formula & case & functional & remark & result \\
\hline
vacuum-separated Hf0.5Zr0.5O2 (101) slab containing 3 cation planes and constructed from the nonpolar orthorhombic structure (space group Pbcn) & hkl relative to a 4.9 Å × 5.7 Å × 5.2 Å cell, alternating Hf and Zr cation planes, unpassivated & r²SCAN+rVV10 & not checked against measurements; the film left that phase as it relaxed, and what it became depends on the search & effective coordination number in cation layer 1 (counted from the face with the higher vacuum level) 5.4; effective coordination number in cation layer 2 (counted from the face with the higher vacuum level) 5.5; effective coordination number in cation layer 3 (counted from the face with the higher vacuum level) 4.1 \\
a free-standing (010) film of 8 cation layers cut from antipolar orthorhombic (Pbca) HfO2 & indexed on a 10.0 × 5.2 × 5.0 Å cell, bare & r²SCAN+rVV10 & not checked against measurements & effective coordination number in cation layer 1 (counted from the surface, mean of both faces) 5.2; effective coordination number in cation layer 2 (counted from the surface, mean of both faces) 6.7; effective coordination number in cation layer 3 (counted from the surface, mean of both faces) 6.9; effective coordination number in cation layer 4 (counted from the surface, mean of both faces) 6.9 \\
slab model of the tetragonal ZrO2 (101) surface (P42/nmc, free-standing, 5 cation layers) & 2 O removed from each face of the 45 Å² slab cell with 2 F added for each one, indexed using cell edges of 3.6, 3.6 and 5.2 Å & r²SCAN+rVV10 & not checked against measurements & effective coordination number in cation layer 1 (counted from the surface, mean of both faces) 5.4; effective coordination number in cation layer 2 (counted from the surface, mean of both faces) 6.3; effective coordination number in cation layer 3 (counted from the surface, mean of both faces) 6.4 \\